1. NaF (100)/ZnIn2Te4 (001) interface, fit 2: r2SCAN+rVV10 ideal work of separation 0.341 J m⁻², d_min (film–substrate) 2.21 Å, interface dipole -1.21 eV
2. Pm-3m FeNi3(100) on Fm-3m Cu(100), fit 2: r2SCAN+rVV10 ideal work of separation 4.79 J m⁻², d_min (film–substrate) 2.49 Å, work function difference (FeNi3 minus Cu) 0.128 eV
3. MnTe (10-10)/BaSnO3 (100) interface: r2SCAN+rVV10 ideal work of separation 0.400 J m⁻², d_min (film–substrate) 2.96 Å, interface dipole -0.876 eV
4. NaBr (100)/Cu2HgSiTe4 (001) interface: r2SCAN+rVV10 ideal work of separation 0.308 J m⁻², d_min (film–substrate) 2.62 Å, interface dipole -0.661 eV
5. MnAs (10-11)/Li3P (0001) interface: r2SCAN+rVV10 (remark: this method failed a lab check: work of separation) ideal work of separation 1.23 J m⁻²
6. Ni2Si (100)/BaTiF6 (10-10) interface: r2SCAN+rVV10 (remark: this method failed a lab check: work of separation) ideal work of separation 0.661 J m⁻²
7. BaF2 (111)/Mg4Ta2O9 (0001) interface: r2SCAN+rVV10 ideal work of separation 0.811 J m⁻², d_min (film–substrate) 1.95 Å, interface dipole 0.0349 eV
8. Pbcn Mo2C(010) on P63mc GaN(10-10): r2SCAN+rVV10 (remark: this method failed a lab check: work of separation) ideal work of separation 3.08 J m⁻²
9. ScTaO4 (010)/ZnV2O6 (001) interface: r2SCAN+rVV10 ideal work of separation 1.13 J m⁻², d_min (film–substrate) 1.84 Å, interface dipole -0.242 eV
10. Fm-3m Cu(100) on Fm-3m ZrN(100): r2SCAN+rVV10 ideal work of separation 2.18 J m⁻², d_min (film–substrate) 2.14 Å, work function difference (Cu minus ZrN) 2.51 eV
11. LiF (100)/NaLuS2 (0001) interface, fit 2: r2SCAN+rVV10 ideal work of separation 0.318 J m⁻², d_min (film–substrate) 2.27 Å, interface dipole 0.360 eV
12. ScAs (100)/TiO2 (100) [P42/mnm] interface: r2SCAN+rVV10 (remark: this method failed a lab check: work of separation) ideal work of separation 0.725 J m⁻²
13. AlP (110)/ZnGeAs2 (110) interface: r2SCAN+rVV10 ideal work of separation 1.91 J m⁻², d_min (film–substrate) 2.34 Å, interface dipole -0.0607 eV
14. MgBr2 (0001)/AlGaAs2 (112) [zincblende (110)] interface: r2SCAN+rVV10 ideal work of separation 0.174 J m⁻², d_min (film–substrate) 3.70 Å, interface dipole -0.102 eV
15. Nb (110)/CaF2 (111) interface: r2SCAN+rVV10 (remark: this method failed a lab check: work of separation) ideal work of separation 0.540 J m⁻²
16. CaB2O4 (001)/ZnGa2O4 (110) interface: r2SCAN+rVV10 ideal work of separation 0.848 J m⁻², d_min (film–substrate) 1.92 Å, interface dipole -1.69 eV